At the r2SCAN+rVV10 level, S10 Ti9 (space group P6₃/mmc) (remark: the magnetic order is undecided) shows a largest atomic moment of 0.51 μB, a magnetisation of 0.00 T, a size of the spin polarisation at Fermi level of 0.00 % and a lead of parallel spins over the best other order of -1 meV per magnetic atom.